Computed values

Crystal & Space group & System & Method & Result \\
\hline
Ga2O3 & C2/m & β-gallia-type structure, axes b < c < a, β = 104°, in uniaxial strain normal to (100), lateral lattice held & r²SCAN & volume change at 1.2% tensile strain 1.2 %; volume change at 3% tensile strain 3.0 %; volume change at 6% tensile strain 6.0 %; volume change at 7.5% tensile strain 7.5 % \\
C (carbon) & Fd$\bar{3}$m & in tension along [100], other stresses relaxed & r²SCAN & volume change at 1% tensile strain 0.8 %; volume change at 2.5% tensile strain 2.1 %; volume change at 5% tensile strain 4.3 %; volume change at 7.5% tensile strain 6.6 %; volume change at 10% tensile strain 9.1 %; volume change at 12.5% tensile strain 11.5 % \\